First-principles data

r2SCAN+U gives double perovskite La2MnTiO6 a bulk modulus B_0 of 159 GPa.
r2SCAN gives Li2CdGeO4 (Pmn2_1, orthorhombic) a bulk modulus B_0 of 83 GPa.
r2SCAN+rVV10 gives B2CS (I-42d, tetragonal) a bulk modulus B_0 of 222 GPa.
r2SCAN gives MgPt5Ge (P4/mmm, tetragonal) a bulk modulus B_0 of 201 GPa.
r2SCAN+rVV10 predicts that Ag8BiTe6 (R-3, rhombohedral) has a bulk modulus B_0 of 34 GPa.
r2SCAN+U gives CaMnSnO4 (Imma, orthorhombic) a bulk modulus B_0 of 129 GPa.
r2SCAN gives Ba2PtTe (Fm-3m, cubic) a bulk modulus B_0 of 40 GPa.
r2SCAN gives Zr15OsO32 (P1, triclinic) a bulk modulus B_0 of 210 GPa.